Simulation summary

compound  system  functional  remark  result
octafluorocyclobutane adsorbed on fluorinated rutile SnO2(110), with 4.7 terminal F and 4.7 bridging F per nm²  molecular adsorbate, areal density 0.78 nm⁻²  RPBE-D3//r2SCAN+rVV10  not checked against measurements; depends on the slab's thickness  energy of adsorption, negative when adsorption is favorable -0.16 eV
acetylacetone (enol) adsorbed on fluorinated monoclinic ZrO2(001), with 7.5 bridging F per nm²  coverage 0.93 per nm², intact  r2SCAN+rVV10  not checked against measurements  energy of adsorption, negative when adsorption is favorable -1.49 eV
SiHI$_3$ surface species on C54-TiSi$_2$(131) with Si and Ti in the outermost layer (axis lengths a < b < c)  -  RPBE//rev-vdW-DF2  the same calculation in rev-vdW-DF2 missed its lab check; some starts fell apart, so it may be short-lived  E$_{ad}$ (negative = bound) -1.27 eV; formation energy relative to HI(g), SiH$_4$(g) and H$_2$(g) -3.07 eV
CH$_3$CH(CH$_3$)OH on F-precovered Rh(111) (9.9 F/nm²)  supercell area of 1.01 nm²  optB88-vdW//rev-vdW-DF2  the same calculation in rev-vdW-DF2 missed its lab check on clean surfaces  E$_{ad}$ (negative = bound) -1.71 eV; weakening of adsorption relative to the clean surface (positive if weaker) -0.81 eV
NH3 adsorbed on Mo(321) precovered with 6.3 I per nm²  1.11 nm² cell  RPBE//rev-vdW-DF2  the same calculation in rev-vdW-DF2 missed its lab check on clean surfaces  E$_{ad}$ (negative = bound) -0.46 eV; weakening of adsorption relative to the clean surface (positive if weaker) 0.30 eV
RuCl4 adsorbed on Ru(0001) precovered with 4.9 C2H5 per nm²  1.02 nm² cell  rev-vdW-DF2  this method missed its lab check on clean surfaces; the layer rearranges into a higher form than its reference, and a lower one may exist; the layer has a lower arrangement that the search missed; the search may have missed a lower arrangement of the layer  E$_{ad}$ (negative = bound) -4.29 eV
SiHCl$_3$ on the clean bixbyite In$_2$O$_3$(111) surface  molecular adsorbate, areal density 0.56 nm⁻²  ωB97M-V//r2SCAN+rVV10  not checked against measurements; at best metastable, as a reacted form is lower in r2SCAN+rVV10  energy of adsorption, negative when adsorption is favorable -1.45 eV
I adsorbed on the Si-terminated (112) surface of tetragonal WSi$_2$ with 4.8 preadsorbed Cl atoms per nm²  supercell area of 1.24 nm²  rev-vdW-DF2  this method missed its lab check on clean surfaces; the surface itself rearranges; the layer rearranges into a higher form than its reference, and a lower one may exist  E$_{ad}$ (negative = bound) -1.98 eV; weakening of adsorption relative to the clean surface (positive if weaker) 0.77 eV